Calculated properties

## amorphous InGaZnO4 generated with a cooling rate of 270 K/ps, O atom (of a hydroxyl; neighbours Ga at 2.00 Å (which has 4 O), Zn at 2.04 Å (4 O), Zn at 2.10 Å (4 O); H at 0.983 Å; 0.98 Å from the defect) at interstitial H (charge +1; as a hydroxyl; nearest metals Ga at 2.4 Å, Zn at 2.4 Å, Zn at 2.6 Å, Zn at 2.9 Å and Zn at 3.2 Å)
LAK ΔSCF on r2SCAN geometries results
remark: a learned potential made the glass; without the cell's charged background, about 0.2 eV higher per unit of positive charge
core-level O 1s binding-energy shift (relative to its element's mean in the defect-free film): 2.12 eV